- Sc3FeO in Pm-3m: PBEsol+DMFT largest lasting moment of a d shell in the paramagnet 1.821 μB, largest instantaneous moment of a d shell 2.384 μB, mass enhancement of the quasiparticles 3.398
- Fe2Mn3Ni in C2/m: PBEsol+DMFT (remark: not the ground state) largest lasting moment of a d shell in the paramagnet 1.040 μB, largest instantaneous moment of a d shell 2.286 μB, mass enhancement of the quasiparticles 2.086
- CuSnF6 in P-1, -3% axial strain in the [010] direction: PBEsol+DMFT largest lasting moment of a d shell in the paramagnet 0.970 μB, largest instantaneous moment of a d shell 0.987 μB
- Sc2Co3Al in R-3m: PBEsol+DMFT largest lasting moment of a d shell in the paramagnet 0.260 μB, largest instantaneous moment of a d shell 1.433 μB, mass enhancement of the quasiparticles 1.378
- TaW3Mo2 in Cmm2: PBEsol+DMFT largest lasting moment of a d shell in the paramagnet 0.073 μB, largest instantaneous moment of a d shell 1.747 μB, mass enhancement of the quasiparticles 1.037
- Co3NiSi8 in Pm-3m, +1.5% (110) biaxial strain: PBEsol+DMFT largest lasting moment of a d shell in the paramagnet 0.062 μB, largest instantaneous moment of a d shell 1.282 μB, mass enhancement of the quasiparticles 1.089
- ZrNbZn in I4mm: PBEsol+DMFT largest lasting moment of a d shell in the paramagnet 0.152 μB, largest instantaneous moment of a d shell 1.771 μB, mass enhancement of the quasiparticles 1.077
- IrNi5 in Cmmm, -0.75% (010) biaxial strain: PBEsol+DMFT largest lasting moment of a d shell in the paramagnet 0.226 μB, largest instantaneous moment of a d shell 1.057 μB, mass enhancement of the quasiparticles 1.687